Compound, Case, Theory, Computed bandgap [eV], observed
zircon-type VLuO4, on the r2SCAN structure, DD-r²SCANH with spin-orbit coupling, 5.45, band gap = 3.8 eV (single crystal)